formula & system & functional & remark & result \\
\hline
vacuum-separated Hf₀.₅Zr₀.₅O₂ (1̄11) slab containing 6 cation layers and constructed from the monoclinic structure (space group P21/c) & Hf and Zr in alternate planes, bare, doped with 1 Ge for Hf per 44 Å² cell, dopants in the middle layers & r2SCAN+rVV10 & not checked against measurements & solution energy (rutile GeO₂ consumed, monoclinic HfO₂ formed) 1.172 eV per Ge; absolute change on doping in the vacuum-level difference between the two faces 0.03 eV \\
freestanding (001)-oriented ZrO₂ thin film 6 cation layers thick, cut from the ferroelectric orthorhombic Pca2_1 phase & polar axis c, 1×2 cell, with 2 × (OH⁻ added on the positive face and H⁺ added on the negative face), doped with 1 Ge for Zr per 53 Å² cell, dopants in the middle layers & PBEsol on r2SCAN+rVV10 geometries & not checked against measurements & solution energy (rutile GeO₂ consumed, monoclinic ZrO₂ formed) 0.668 eV per Ge \\